Calculated properties

wurtzite gallium nitride, F_N-In_Ga, ground-state configuration in each charge state; r2SCAN meta-GGA (remark: not checked against measurements); defect relaxation volume for q = 0: 11.1 Å³; biaxial strain coefficient of the formation energy, (001) plane, tensile strain positive, charge state q = 0: -150 meV/%; rate of change of the formation energy with uniaxial-stress tensile strain along [100], q = 0, lowest value over orientations: -81 meV/%; strain derivative of the defect formation energy for uniaxial stress along [100] (tensile strain positive), charge state 0, maximum over defect orientations: 5 meV/%
α-alumina (space group R-3c), N_O-Zn_Al, ground-state configuration in each charge state; r2SCAN meta-GGA (remark: the pair may not be bound; not checked against measurements); V_rel (q = -2, E_F = VBM): 10.0 Å³; relaxation volume of the defect with charge -2, electron chemical potential at the CBM: -5.9 Å³; strain derivative of the defect formation energy, dE_f/dε, for biaxial tension in the (001) plane, q = -2, E_F at the VBM: -439 meV/%; dE_f/dε for uniaxial stress ∥ [100] (ε > 0 in tension, q = -2, E_F = E_VBM, min. over orientations): -163 meV/%; strain coefficient of the formation energy (tension positive) for uniaxial loading along [100] with free lateral relaxation, most positive over orientations, charge -2, Fermi level at E_V: -146 meV/%
m-hafnium oxide, Lu_Hf-Vac_O, ground-state configuration in each charge state; DD-r²SCAN (remark: not checked against measurements); V_rel (q = +1, E_F = VBM): 3.3 Å³; relaxation volume of the defect with charge +1, electron chemical potential at the CBM: 4.6 Å³; strain derivative of the defect formation energy, dE_f/dε, for biaxial tension in the (001) plane, q = +1, E_F at the VBM: -41 meV/%; slope of defect formation energy vs. tensile strain, uniaxial stress along [100], charge +1, Fermi level at the valence band edge: 2 meV/%
4H-silicon carbide, Ti_Si-Vac_C, ground-state configuration in each charge state; DD-r²SCAN (remark: not checked against measurements); V_rel (q = +1, E_F = VBM): 1.0 Å³; relaxation volume of the defect with charge +1, electron chemical potential at the CBM: 1.5 Å³; strain derivative of the defect formation energy, dE_f/dε, for biaxial tension in the (001) plane, q = +1, E_F at the VBM: -63 meV/%; dE_f/dε for uniaxial stress ∥ [100] (ε > 0 in tension, q = +1, E_F = E_VBM, min. over orientations): -49 meV/%; strain coefficient of the formation energy (tension positive) for uniaxial loading along [100] with free lateral relaxation, most positive over orientations, charge +1, Fermi level at E_V: 23 meV/%
wurtzite aluminum nitride (space group P63mc), Y_Al-N_i, ground-state configuration in each charge state; HSE06 hybrid DFT (remark: not checked against measurements); V_rel (q = +1, E_F = VBM): 22.6 Å³; relaxation volume of the defect with charge +1, electron chemical potential at the CBM: 29.6 Å³; strain derivative of the defect formation energy, dE_f/dε, for biaxial tension in the (001) plane, q = +1, E_F at the VBM: -509 meV/%; dE_f/dε for uniaxial stress ∥ [100] (ε > 0 in tension, q = +1, E_F = E_VBM, min. over orientations): -223 meV/%; strain coefficient of the formation energy (tension positive) for uniaxial loading along [100] with free lateral relaxation, most positive over orientations, charge +1, Fermi level at E_V: -127 meV/%